Computed values

CuHg₂GaTe₂S₂ (C2) was studied in DFT-PBEsol, where its energy of mixing from CuHg2GaS4 and CuHg2GaTe4 in the I-42m structure equals 18.36 meV/atom.